First-principles data

Within r2SCAN+rVV10, ThBi2 (space group P4/nmm) is found to have a formation energy from the elements of -0.69 eV per atom.
Within r2SCAN meta-GGA, Ru₂SrO₆ (space group P3̄1m, no. 162) is found to have a formation energy from the elements of -1.67 eV per atom.
Within DFT (PBEsol), InThLa₂ (space group P4/mmm, no. 123) is found to have a formation energy from the elements of -0.24 eV per atom.
RbSnCl2F (space group Cm) was studied in r2SCAN meta-GGA, where its formation energy from the elements equals -1.96 eV per atom.